According to r²SCAN+rVV10, HfTa2Se6 (C2/m) has a formation energy of -1.1 eV/atom. At the DFT (r2SCAN) level, Tb3Ni6Ga2 (Im-3m) shows a formation energy of -0.5 eV/atom. According to DFT (r2SCAN), TaVPd4 (Pmmm) has a formation energy of -0.4 eV/atom. At the DFT (r2SCAN) level, NaCaAlF6 (P21/c) shows a formation energy of -3.8 eV/atom. At the DFT (r2SCAN) level, LaCu2Zn2 (I4/mmm) shows a formation energy of -0.2 eV/atom. At the DFT (r2SCAN) level, NbMnCoPt (Pmmm) shows a formation energy of -0.3 eV/atom. At the DFT (r2SCAN) level, La6Mg2CoIr (I4/m) shows a formation energy of -0.2 eV/atom. At the DFT (r2SCAN) level, Ba4ZnNb3O12 (Im-3m) shows a formation energy of -3.0 eV/atom. At the r²SCAN+rVV10 level, RbAg7Br12 (Im-3) shows a formation energy of -0.5 eV/atom. According to DFT (r2SCAN), Cu5Au2Zn2 (C2) has a formation energy of -0.1 eV/atom. According to r²SCAN+rVV10, Sc4Bi3 (I-43d) has a formation energy of -0.8 eV/atom. At the DFT (r2SCAN) level, Ni5Zn2Sn (I4/mmm) shows a formation energy of -0.2 eV/atom.